Simulation summary

compound, functional, remark, ΔE of reaction with adsorbates at infinite separation [eV]
"loss of one Cl atom from adsorbed BHCl2 to the Mo(110) surface, leaving BHCl* and Cl*", optB88-vdW//rev-vdW-DF2, not checked against measurements, -0.94